O9 Sc4 Sr3 in No. 146 was studied in r2SCAN, at 0 K, by one route, where its spontaneous polarization equals 11.0 μC cm⁻².